First-principles data

According to PBE0, AlGa3N4 (P-43m) (remark: doubtful: it includes the strain energy of another functional's geometry) has a mixing energy relative to GaN and AlN in the F-43m structure of 0.755 meV atom⁻¹.